First-principles data

Q: What does PBE-D3(BJ) give for SiGeO4-LAU at T = 190 K and p = 3 bar?
A: The energy above the quartz form is 17.8 kJ/mol per T.

Task: estimate the PBE-D3(BJ) result for LAU-type SiO2 at 380 K and 3 bar.
Answer: energy above the quartz form 11.5 kJ/mol per T

Task: estimate the PBE-D3(BJ) result for AlPO4 with the ATS framework at 310 K and 6 bar.
Answer: energy above the quartz form 10.2 kJ/mol per T

Q: What does PBE-D3(BJ) give for BPO4 (framework type CAN) at T = 260 K and p = 2.5 bar?
A: The energy above the quartz form is 1.44 kJ/mol per T.

Task: estimate the PBE-D3(BJ) result for GaPO4-LAU at T = 193 K and p = 1 bar.
Answer: energy above the quartz form 11.9 kJ/mol per T